First-principles data

According to DFT-r2SCAN, a Ge dangling bond with O_3 back-bonding and an added F, near the GeO2-on-Ge(110) interface (2.0 Å into the amorphous GeO2 from interface 2) (remark: one site in one model; the site was built around H, so may be tight; a lower structure may be missing; not checked against measurements) has a defect passivation energy with chemical potentials set by F2 molecules (Fermi energy at Ge midgap, negative if exothermic) of -4.26 eV and a reaction energy for passivation by HF with release of 1/2 H2 (EF at Ge mid-gap, negative = exothermic) of -1.45 eV.

At the DFT-r2SCAN level, C on O's site with added F near the interface of amorphous HfO2 on amorphous In2O3 (2.3 Å into the amorphous In2O3 from interface 1) (remark: one site in one model; includes a wider rearrangement of the stack; a lower state of another sort isn't counted; an unsure charge correction; not checked against measurements) shows an E_reaction (passivation, F2 reservoir) at EF = E_midgap of amorphous In2O3, negative for exothermic of -2.84 eV and a ΔE of the reaction defect + HF → passivated defect + 1/2 H2 at EF = midgap of amorphous In2O3 (ΔE < 0 exothermic) of -0.02 eV.